Computed values

Formula; Symmetry; Theory; Remark; ΔE_mix vs. Amm2 Ti2GaGe3 and Amm2 Ti2GaSn3 [meV/atom]
monoclinic Ti4Ga2Sn3Ge3; No. 8; DFT-LDA; doubtful: it includes the strain energy of another functional's geometry; 45.32